DFT results

At the DFT (LDA) level, V_Br[0] in CsO4Br in I4_1/amd (24 atoms per supercell) (remark: doubtful: the run may have ended in a false, metastable or unconverged electronic or spin state) shows a net spin moment of the cell of 2.998 μB and a largest spin moment on one atom of 0.597 μB.
At the DFT-PBEsol level, S_Cl (next to 1 V) in K2VCl3F in Immm (1/15 substitution) (remark: not the ground state) shows a net spin moment of the cell of 14 μB and a largest spin moment on one atom of 2.204 μB.
According to DFT-PBEsol, As_Cu in delafossite LaCuO2 in R-3m (1/8 substitution) has a net spin moment of the cell of 2 μB.
According to r2SCAN+D3(BJ), Sn substituting for P (4-fold site) in MgP4 in P21/c (1 in 32) has a net spin moment of the cell of 1 μB and a largest spin moment on one atom of 0.185 μB.
According to DFT (LDA), S_Cl in CsICl6 in R-3m (1/24 substitution) has a net spin moment of the cell of 1 μB and a largest spin moment on one atom of 0.887 μB.
At the DFT-r2SCAN level, As_S in ε-In2S3 (1/18 substitution) shows a net spin moment of the cell of 1 μB and a largest spin moment on one atom of 0.429 μB.
At the DFT-PBEsol level, V_Pd[0] (next to 12 Pd) in MnPd7 in Fm-3m (32 atoms per supercell) (remark: not the ground state; doubtful) shows a net spin moment of the cell of 21.9 μB.
According to DFT-r2SCAN, Sn_W in cubic WO3 (1/8 substitution) (remark: doubtful: the moment doesn't fit the electron count, so bands are partly filled on this k-mesh) has a net spin moment of the cell of 1.256 μB and a largest spin moment on one atom of 0.069 μB.
According to AM05, V_As[0] in KCaAs in P4/nmm (24 atoms per supercell) has a net spin moment of the cell of 1 μB and a largest spin moment on one atom of 0.133 μB.
At the BEEF-vdW level, Zr_Zn in ZnTe (1/16 substitution) (remark: doubtful: the moment doesn't fit the electron count, so bands are partly filled on this k-mesh) shows a net spin moment of the cell of 1.748 μB and a largest spin moment on one atom of 0.998 μB.
According to DFT-r2SCAN, Fe_Ni in NiF2 in Cmmm (1/8 substitution) has a net spin moment of the cell of 2.003 μB and a largest spin moment on one atom of 3.695 μB.
At the r2SCAN+D3(BJ) level, a neutral Li vacancy (6-fold site) in Li2SiTeO6 in R3 (70-atom cell) shows a net spin moment of the cell of 1 μB and a largest spin moment on one atom of 0.089 μB.
At the DD-RSH-CAM level, P_Se (site 1 of 7) in Hf4SnS3Se7 in P3m1 (14.3% P substitution) (remark: doubtful) shows a net spin moment of the cell of 0.125 μB and a largest spin moment on one atom of 0.039 μB.
According to AM05, Pd_Cd in wurtzite CdSe (1/18 substitution) has a net spin moment of the cell of 1.995 μB and a largest spin moment on one atom of 0.726 μB.
At the DFT-PBEsol level, Au substituting for Se (site 2 of 2) in GaSe in P-6m2 (1 in 16) (remark: doubtful: the moment doesn't fit the electron count, so bands are partly filled on this k-mesh) shows a net spin moment of the cell of 0.765 μB and a largest spin moment on one atom of 0.152 μB.
According to r2SCAN+D3(BJ)-ATM, a neutral Sb vacancy in KSb4F13 in I-4 (36-atom cell) has a net spin moment of the cell of 1 μB and a largest spin moment on one atom of 0.167 μB.
According to DFT-PBEsol, As_S in Rb3TaS2Se2 in Fmm2 (12.5% As substitution) has a net spin moment of the cell of 1 μB and a largest spin moment on one atom of 0.332 μB.
At the DFT-PBEsol level, Sr_K in K2MnF6 in Fm-3m (1/8 substitution) shows a net spin moment of the cell of 13 μB and a largest spin moment on one atom of 2.710 μB.
At the vdW-DF2 level, Ir_Sn in Sr2SnO4 in Cmce (1/4 substitution) shows a net spin moment of the cell of 1 μB and a largest spin moment on one atom of 0.621 μB.
According to PBEsol+SOC, Ir_Ti in rutile TiO2 in P4_2/mnm (1/8 substitution) (remark: doubtful) has a net spin moment of the cell of 0.405 μB, a largest spin moment on one atom of 0.227 μB and a largest orbital moment on one atom, in size of 0.316 μB.
At the DFT-r2SCAN level, Ti_Bi in CsLi2BiBr6 in R-3 (1/4 substitution) shows a net spin moment of the cell of 1 μB and a largest spin moment on one atom of 0.939 μB.
According to DFT-PBEsol, V_Ac[0] in AcOH in R-3m (24 atoms per supercell) has a net spin moment of the cell of 3 μB and a largest spin moment on one atom of 0.336 μB.
According to PBEsol+U, a neutral Zn interstitial in Zn4SeTe3 in P3m1 (32-atom cell) has a net spin moment of the cell of 0.001 μB and a largest spin moment on one atom of 0.000 μB.
According to DFT-r2SCAN, vanadium on the Sn site in Ba2TiSnO6 in Fm-3m (1/4 substitution) has a net spin moment of the cell of 1 μB and a largest spin moment on one atom of 0.929 μB.